Calculated properties

ZrMo3S7Te (P3m1), neutral S vacancy (site 6 of 7), 36-atom cell, from the pure elements by PET-OMat-S (machine-learned potential) (remark: doubtful: it includes the strain energy of another functional's geometry) → defect formation energy 2.9 eV